First-principles data

formula; space group; case; theory; remark; result
gaseous WHCl4⁻; -; triplet, anion of: tetrachlorohydridotungsten; r2SCAN-D4//ωB97X-D3(BJ); the singlet is spin-contaminated, so the true gap is probably about twice this; singlet energy relative to the triplet (without ZPE) 0.33 eV
a free-standing (010) film of 6 cation layers cut from monoclinic (P21/c) ZrO2; -; with 2 HCl taken up on each face per 27 Å² cell; r2SCAN on r2SCAN+rVV10 geometries; not checked against measurements; "E_surf (mean of both faces, relative to the crystal and free HCl at 0 K) -0.14 J m-2; E_rel w.r.t. monoclinic P21/c bulk and HCl(g) at 0 K -38.0 meV per cation; average adsorption energy E_ads per HCl molecule, referenced to the clean slab (negative if favourable) -1.274 eV"
NH2/NH-terminated amorphous Si3N4 (4.3 NH2/nm², 4.3 NH/nm²); -; "MoCl5 adsorbed on a full inhibitor layer of benzoic acid (bound by PhCOOH + NH2* → C7H5O2* + NH3; 4.3 per nm²), less one molecule per cell,, 1.16 nm² cell"; optB88-vdW//r2SCAN+rVV10; "not checked against measurements; one patch of a glass that a learned potential made; the slab has a lower form"; non-dissociative adsorption energy (negative if bound) -0.85 eV
amorphous In-Ga-Zn oxide (In:Ga:Zn = 2:1:1); -; In atom (bonded to 6 O at 2.11 to 2.44 Å) (the lower in coupling of 2 such), defect-free, quenched sample 4; r2SCAN with semicore states; "such values missed their lab check, which had only other elements; a learned potential made the glass"; C_Q (e²qQ/h) of ¹¹⁵In -171 MHz
amorphous Al2O3 surface with an OH density of 7.2 nm⁻²; -; "MoO2Cl2 adsorbed on a full inhibitor layer of hexafluoroacetylacetone (enol) (bound by Hhfac + OH* → C5HO2F6* + H2O; 2.7 per nm²), 1.11 nm² cell"; r2SCAN+rVV10; "not checked against measurements; one patch of a glass that a learned potential made; the slab has a lower form"; non-dissociative adsorption energy (negative if bound) -0.49 eV
polar orthorhombic (Pca21) HfO2 with La on 6.25% of the cation sites, Y on 6.25% of the cation sites and compensating vacancies on 3.12% of the O sites; -; stress-free, one quasi-random Hf28La2Y2O62 cell, uniform polarization reversal with oxygen crossing the cation planes, through Pbcm; PBEsol; "the same calculation in r2SCAN+rVV10 missed its lab check; real films switch at far lower fields"; "intrinsic coercive field for forward switching, from the steepest slope of the energy path 26.6 MV/cm; intrinsic coercive field from the maximum slope of the switching path, backward 17.7 MV/cm"
gas-phase reaction Hf(CH3O)(MeCp)2(CH3) + Si(NH2)4 → Hf(NHSi(NH2)3)(CH3O)(MeCp)2 + CH4; -; "second reactant: a molecular model of an amino group; surface modeled: silicon nitride"; transition-state theory with Eckart tunneling on PBE0-D3(BJ)//ωB97X-D3(BJ); not checked against measurements; "log10 k at 100 °C (high-pressure limit, k in cm³ molecule⁻¹ s⁻¹) -26.1; log10 k at 200 °C (high-pressure limit, k in cm³ molecule⁻¹ s⁻¹) -24.1; log10 k at 300 °C (high-pressure limit, k in cm³ molecule⁻¹ s⁻¹) -22.8; log10 k at 400 °C (high-pressure limit, k in cm³ molecule⁻¹ s⁻¹) -21.8"
Rh; Fm-3m; exchange of a solute Ga atom with a neighboring Rh vacancy, 2.69 Å jump with fractional vector 0, 0.5, 0.5; LAK + a wind-force scattering model; "the same calculation in r2SCAN missed its lab check; its sign is often wrong in transition metals"; electromigration wind-force coefficient K, Z*_wind × ρ, with j parallel to the jump vector (negative = force in the direction of electron flow) 44 μΩ cm
gas-phase dissociative ionization e⁻ + GaCl(NMe3) → Ga(NMe3)⁺ + Cl + 2 e⁻; -; -; PBE0-D3(BJ)//ωB97X-D3(BJ); not checked against measurements; 0 K thermochemical threshold energy 9.53 eV
α-quartz SiO2; P3_221; complex formed by Si-site Sn and interstitial H, charge 0, spin 1/2, about C1 symmetry, nucleus: Si with 4 O at 1.59 to 1.62 Å, 3.3 Å from the atom with the most spin; HSE06; the isotropic part lacks core polarization; "²⁹Si HFC Axx (principal value of smallest magnitude) -8.04 MHz; ²⁹Si hyperfine parameter A2 (principal values ordered by magnitude) -8.33 MHz; ²⁹Si principal hyperfine coupling constant of largest magnitude -12.7 MHz"
clean W(110) surface; -; "surface W atom (bonded to 10 W, and to O of the adsorbate; 0.1 Å above the adsorbate-free surface's top heavy atom; one of 2 alike) beside the adsorbed product of the step MoO2Cl2 → MoO2Cl* + Cl*, coverage 0.88 per nm²"; r2SCAN ΔSCF on r2SCAN+rVV10 geometries; "its lab check passed, but had no case like this; the product may have lower forms"; "binding energy Eb of the tungsten 4f7/2 level with respect to the Fermi energy after calibration to one experimental line 31.55 eV; binding energy offset of the tungsten 4f7/2 photoemission peak from the substrate's own peak 0.16 eV; initial-state contribution to the substrate-referenced tungsten 4f7/2 binding-energy shift 0.30 eV; final-state contribution to the W 4f7/2 core-level shift relative to the substrate peak -0.14 eV"
the gas-phase ion-pair formation e⁻ + ZnHMe → ZnH⁺ + CH3⁻ + e⁻; -; -; PBE0-D3(BJ)//ωB97X-D3(BJ); not checked against measurements; 0 K thermochemical threshold energy 11.02 eV
the gas-phase reaction CoCp(CO)(py) → CoCp(CO) + pyridine; -; py: pyridine; a collision-limit estimate on PBE0-D3(BJ); "not checked against measurements; a ground state's spin is unsure"; "log₁₀ of the upper-bound high-pressure-limit rate coefficient in s⁻¹ at 200 °C 11.1; log₁₀ of the upper-bound high-pressure-limit rate coefficient in s⁻¹ at 300 °C 12.3; log₁₀ of the upper-bound high-pressure-limit rate coefficient in s⁻¹ at 400 °C 13.1"
initially clean Pd(111) after adsorption of 1.3 H atoms per nm²; -; reaction H(g) → H(surface), 0.79 nm² cell; rev-vdW-DF2//r2SCAN+rVV10; "r2SCAN+rVV10 missed its lab check; its electronic state is in doubt; r2SCAN+rVV10's magnetism here may be an artefact"; cumulative average reaction energy up to this coverage, starting from zero -2.96 eV
amorphous InGaZnO4 (a-InGaZnO4); -; "O atom (bonded to 2 In, 1 Ga and 1 Zn; 3.66 Å from the defect) at interstitial H (charge -1; as H on metal; nearest metals Zn at 1.6 Å, In at 1.9 Å, Zn at 2.6 Å, Ga at 3.0 Å and In at 3.3 Å)"; r2SCAN; "not checked against measurements; a learned potential made the glass; usually not the lowest form at this charge; without the cell's charged background, about 0.2 eV higher per unit of positive charge; with the core hole its sign may differ"; "initial-state oxygen 1s core-electron binding energy minus its mean value in the film without defects 0.24 eV; ΔEB(O 1s, initial state) with respect to the same site in the defect-free cell -0.14 eV"
Al-doped antipolar orthorhombic Pbca Hf0.5Zr0.5O2 with 6.25% Al on the cation sites and 1.56% charge-compensating O vacancies on the O sites; -; clamped to the polar phase's (111) plane at -2% biaxial strain, in its own lowest orientation, one quasi-random Hf15Zr15Al2O63 cell; r2SCAN; "not checked against measurements; the polar phase is strongly distorted"; ΔE relative to the polar Pca2_1 film 12.9 meV per formula unit
N-incorporated SiO2 on 4H-SiC(11-20); -; model's 66 C atoms bonded to four Si in the 4H-SiC in a stack; PBEsol on HSE06 geometries; "atoms' shifts narrowly missed their lab check; one small model of the interface"; "mean initial-state C 1s binding-energy shift (relative to the mean line inside the 4H-SiC) 0.03 eV; lowest initial-state C 1s binding-energy shift (relative to the mean line inside the 4H-SiC) -0.27 eV; highest initial-state C 1s binding-energy shift (relative to the mean line inside the 4H-SiC) 0.62 eV"
clean Si(001)-2x1; -; neutral In atom on Si's site, 2.36 nm² cell; rev-vdW-DF2//r2SCAN+rVV10; "r2SCAN+rVV10 missed its lab check; includes a rearrangement of the surface; may include the trapping of the dopant's carrier"; energy of the atom in the fourth layer under a dimer row relative to the ninth layer -0.69 eV
w-AlN:Y with Y at 33.3% of cation sites; -; stress-free, one quasi-random Al32Y16N48 cell; HSE06; -; "ε11^S (static, ⊥ c) 10.12; static dielectric constant parallel to c at constant strain, ε∥^S 13.82"
an isolated pair of neutral P and Se atoms; -; lowest electronic state found, positive if the Se end is positive; scalar-relativistic r2SCAN; -; "μ(R = 1.1 Å) 1.30 D; μ(R = 1.2 Å) 1.13 D; μ(R = 1.3 Å) 1.01 D; μ(R = 1.4 Å) 0.90 D; μ(R = 1.5 Å) 0.80 D; μ(R = 1.6 Å) 0.67 D"
gaseous C3H6; -; name: propene; r2SCAN-D4//ωB97X-D3(BJ); this method's mean absolute error is over its lab check's limit; IE_v 9.66 eV
wurtzite GaN; -; interstitial Ir, net spin 1 μB at charge +2 and 0 μB at charge +1; DD-r2SCAN; "one charge is never the lowest (negative U); such values missed their lab check"; "PL FWHM (0 K, electron capture, initial charge +2) 0.43 eV; full width at half maximum of the emission band at 0 K for hole capture at charge +1 0.40 eV"
gas-phase negative ion formation via e⁻ + BFI2 → BFI + I⁻; -; -; B2GP-PLYP-D3(BJ)//ωB97X-D3(BJ); not checked against measurements; 0 K thermochemical threshold energy 0.44 eV
excess Ca atom in a SiC:H dielectric with 42% H; -; charge +2, Fermi level at mid-gap, mean over cells' lowest sites; DD-PBE0 on r2SCAN geometries; "not checked against measurements; the glass is a bond-switching model"; formation energy with μ_Ca set to the energy of an isolated Ca atom -0.76 eV
third intermediate in the aqueous cleavage of the Si-N bond of Si(NHSiH3)2F-NHSiH3 (a cluster model of silicon nitride) by NH2OH (by its O); -; "3 further explicit waters, etchant at 1 mol/L, associative path; at this point: adduct"; B3LYP-D4/C-PCM; -; "Si-N bond distance (bond to the leaving group) 1.986 Å; d(Si–O) of the new bond 1.702 Å; ∠(new bond, bond to LG) 82 degrees"
interstitial C at the coincidence interface of tetragonal MoSi2(110) with β-Si3N4(0001); -; one solute atom per 0.53 nm², matched at 3:1 surface cells, rotated by 29.9°, Si3N4 strained by 3.1% and 2.8%; RPBE; "not checked against measurements; an idealized interface, with no sites tried inside the Si3N4"; segregation energy at the most stable site, relative to an interstitial site in bulk MoSi2 (negative = favourable) -4.41 eV
the reactant complex of the gas-phase reaction MoH2Cp2 + Si(OH)(OSiH3)3 → MoHCp2(OH) + SiH(OSiH3)3; -; "singlet; second reactant: a molecular model of a lone silanol; surface modeled: silica"; ωB97X-D3(BJ); -; "length of the Mo–H bond that is cleaved in the reaction 1.67 Å; bond order (Mayer) of the Mo–H bond broken on going from reactants to products 0.80; length of the Si–O bond that is cleaved in the reaction 1.62 Å; bond order (Mayer) of the Si–O bond broken on going from reactants to products 1.32; r(Mo–O) for the bond made in the reaction 3.61 Å; Mo-O MBO (bond formed on reaction) 0.00"
the gas-phase dissociative electron attachment e⁻ + Rh(allyl)(CO)2 → Rh(CO)2⁻ + allyl; -; -; ωB97M-V//ωB97X-D3(BJ); not checked against measurements; 0 K thermochemical threshold energy 1.44 eV
initially clean Pt(111) after adsorption of 1.2 Cl atoms per nm²; -; removal of one surface atom as Pt(g), 0.80 nm² cell; rev-vdW-DF2//r2SCAN+rVV10; "not checked against measurements; an upper bound; r2SCAN+rVV10's magnetism here may be an artefact"; removal energy at the easiest site found, with any ligands taken from the surface 6.56 eV
gaseous BCl3(NHMe2); -; name: trichloro(dimethylamine)boron; ωB97X-D3(BJ); -; zero-point vibrational energy 2.885 eV
β2(2×4) reconstruction of otherwise bare GaAs(001); -; "reaction Ga(CH3)2* → GaCH3* + CH3* (decomposition of an adsorbed fragment; the group's CH3 moves to a surface Ga atom that is two bonds from its site, and its Ga atom bonds to a surface As atom that is bonded to its site) at a threefold atom at the trench's edge and the dimer atom that it bears (Ga-CH3 and As-Ga(CH3)2), 2.55 nm² cell"; transition-state theory on r2SCAN+rVV10; "this method missed its lab check on barriers; the surface rearranged as it relaxed"; "log10 of the rate constant in s⁻¹ at 400 °C 3.6; log10 of the rate constant in s⁻¹ at 550 °C 5.2; log10 of the rate constant in s⁻¹ at 700 °C 6.3"
amorphous oxide with a metal composition of In:Ga:Zn = 4:1:1; -; "O atom (bonded to 2 In and 1 Ga; 3.97 Å from the defect) at interstitial H (charge -1; as a hydroxyl; nearest metals Zn at 2.5 Å, In at 2.8 Å, In at 2.8 Å, Ga at 3.0 Å and Ga at 3.1 Å)"; r2SCAN; "not checked against measurements; a learned potential made the glass; it may ionize in a larger cell; metals trap two of the electrons, and in HSE06 such forms are almost never as stable as charge +1; without the cell's charged background, about 0.2 eV higher per unit of positive charge; with the core hole its sign may differ"; "initial-state oxygen 1s core-electron binding energy minus its mean value in the film without defects 0.34 eV; ΔEB(O 1s, initial state) with respect to the same site in the defect-free cell -0.07 eV"